Simulation summary

| Formula | System | Functional | Remark | Lower bound on the uptake rate on Ru(0001) relative to that on SiOCH at 150 °C, as log10 | Upper bound for the uptake rate on Ru(0001) relative to that on SiOCH, as log10, at 150 °C |
|---|---|---|---|---|---|
| adsorbate-free Ru(0001) against model SiOCH (methylated a-SiO₂, 2.8 Si-bound CH₃ and 1.4 OH per square nanometre) | initial uptake of bis(cyclopentadienyl)ruthenium after the inhibitor trimethoxy(propyl)silane (100 Pa; a layer with a one-molecule gap in each cell wherever it stays), 10 Pa precursor partial pressure | transition-state theory on optB88-vdW//r²SCAN+rVV10 (no better than guessing on published processes) | r2SCAN+rVV10 missed its lab check on sticking probabilities; first steps on ideal surfaces, not a film's selectivity; one patch of a glass that a learned potential made; the limits are for a further step that takes 1 s or no time; the slab may have a lower form; this approach missed its lab check on selectivity; uptake on Ru(0001) is rough; uptake on SiOCH may be too low | 17.6 | 19.1 |